compound  system  theory  remark  height of the monolayer's topmost atom above that of the uncoated surface, excluding hydrogen atoms [Å]
bare W(110) substrate  ordered monolayer of the phosphonic acid C10H6F17O3P (R-PO(OH)2 → RPO3H* + ½ H2, R = 1H,1H,2H,2H-perfluorodecyl), 2.83 molecules per nm², 1 per cell  rev-vdW-DF2  this kind of calculation missed its lab check  13.2